Formula & Space group & Case & Method & Remark & Surface energy [J/m2] \\
\hline
In$_2$Hf$_2$O$_7$ (010) & C2/m & slab thickness = 13.5 Å & SevenNet-l3i5 (machine-learned potential) & - & 0.8 \\
c-BN (110) & - & slab thickness = 7.7 Å & MACE-MPA-0 (machine-learned potential) & - & 2.9 \\
chalcopyrite ZnSnAs$_2$ (110) & I$\bar{4}$2d & slab thickness = 6.2 Å & PW91 & doubtful: it includes the strain energy of another functional's geometry & 0.6 \\
PtPdGe$_2$ (100) & Pmn2$_1$ & slab thickness = 5.5 Å & DFT-PBE & - & 1.1 \\
ZnSiN$_2$ (11$\bar{2}$0) & R3m & slab thickness = 9.2 Å & optB88-vdW & doubtful: it includes the strain energy of another functional's geometry & 1.4 \\
WN$_2$ (11$\bar{2}$0) & P$\bar{6}$m2 & slab thickness = 5.8 Å & DFT-r2SCAN & - & 3.7 \\
LiFe$_6$Ge$_4$ (0001) & R$\bar{3}$m & slab thickness = 12.8 Å & DFT-PBEsol & - & 1.7 \\
WMo (110) & Cmme & slab thickness = 7.7 Å & PET-OMat-S (machine-learned potential) & - & 3.2 \\